DFT results

## La₁₀ThCoNiSb₁₁ (space group P1)
r2SCAN results
shear modulus: 34 GPa
Young's modulus: 86 GPa

## (ClO₂F)(ClO₃F) (space group P2₁2₁2₁)
r2SCAN+rVV10 results
shear modulus: 3 GPa
Young's modulus: 7 GPa

## Mn₄Ge (space group I4/m)
r2SCAN results
shear modulus: 50 GPa
Young's modulus: 126 GPa

## Ca₈Ti₅Re₃O₂₄ (space group P1̄)
r2SCAN+U results
shear modulus: 101 GPa
Young's modulus: 258 GPa

## CeBi₃Ir₄O₁₄ (space group R3̄m)
r2SCAN results
shear modulus: 85 GPa
Young's modulus: 223 GPa

## Zr₂Nb₆Fe₁₁ (space group P6̄m2)
r2SCAN results
shear modulus: 83 GPa
Young's modulus: 211 GPa

## Cu₂O₃ (space group R3̄c)
r2SCAN+U+rVV10 results
shear modulus: 98 GPa
Young's modulus: 254 GPa

## SiCN2 (space group Pmn21)
r2SCAN results
shear modulus: 151 GPa
Young's modulus: 366 GPa

## YMnC₂ (space group Cmcm)
r2SCAN results
shear modulus: 118 GPa
Young's modulus: 289 GPa

## ScTcO₄ (space group I4₁md)
r2SCAN results
shear modulus: 85 GPa
Young's modulus: 225 GPa

## Cu₂CrO₅ (space group C2/m)
r2SCAN+U results
shear modulus: 25 GPa
Young's modulus: 68 GPa

## Ag₃VO₄ (space group P2₁2₁2)
r2SCAN results
shear modulus: 10 GPa
Young's modulus: 28 GPa

## BaBe₂N₂ (space group I4/mcm)
r2SCAN results
shear modulus: 64 GPa
Young's modulus: 159 GPa

## Ta₅Ni₂C₅ (space group I4/mmm)
r2SCAN results
shear modulus: 165.2 GPa
Young's modulus: 418 GPa

## Be₅CN₂ (space group R3̄m)
r2SCAN results
shear modulus: 65 GPa
Young's modulus: 176 GPa

## TiTaO₄ (space group P4̄2₁m)
r2SCAN+U results
shear modulus: 103 GPa
Young's modulus: 269 GPa

## CaOs2O6 (space group Pnma)
r2SCAN results
shear modulus: 83 GPa
Young's modulus: 210 GPa

## HfNbMn₄Al₂ (space group P4/mmm)
r2SCAN results
shear modulus: 63 GPa
Young's modulus: 153 GPa

## Ir₂TaGa (space group I4/mmm)
PBEsol results
shear modulus: 91.7 GPa
Young's modulus: 248 GPa

## GaAl3O6 (space group P-1)
r2SCAN+rVV10 results
shear modulus: 104 GPa
Young's modulus: 267 GPa

## CaCu3HfTc3O12 (space group P21/m)
r2SCAN+U results
shear modulus: 99 GPa
Young's modulus: 260 GPa

## CaLuAgTe₃ (space group R3m)
r2SCAN+rVV10 results
shear modulus: 16 GPa
Young's modulus: 42 GPa

## CuSnO₃ (space group Ibca)
r2SCAN+U results
shear modulus: 64 GPa
Young's modulus: 171 GPa

## Be₄As₂S (space group P4̄m2)
r2SCAN+rVV10 results
shear modulus: 67 GPa
Young's modulus: 161 GPa

## Cu₂ZnMnIn₂O₆ (space group Pc)
r2SCAN+U results
shear modulus: 35 GPa
Young's modulus: 98 GPa

## Al2ZrO5 (space group Cmcm)
r2SCAN results
shear modulus: 120 GPa
Young's modulus: 300 GPa

## BiAs (space group R3̄m)
r2SCAN+rVV10 results
shear modulus: 22 GPa
Young's modulus: 55 GPa

## Hf₄Mn₅NiSi₂ (space group Amm2)
r2SCAN results
shear modulus: 109 GPa
Young's modulus: 253 GPa

## Li2Ni5MnO8 (space group P4122)
r2SCAN+U results
shear modulus: 96 GPa
Young's modulus: 243 GPa

## RbCuS (space group Cmcm)
r2SCAN+rVV10 results
shear modulus: 9 GPa
Young's modulus: 24 GPa

## NiCoO₃ (space group R3)
r2SCAN+U results
shear modulus: 117 GPa
Young's modulus: 299 GPa

## TiNbMn₂ (space group Fm3̄m)
r2SCAN results
shear modulus: 77 GPa
Young's modulus: 204 GPa